DFT results

| formula | space group | case | functional | WF [eV] |
|---|---|---|---|---|
| orthorhombic CaAuInGa (010) surface | Cmc21 | d_slab = 15.8 Å | DFT (LDA) | 2.9 |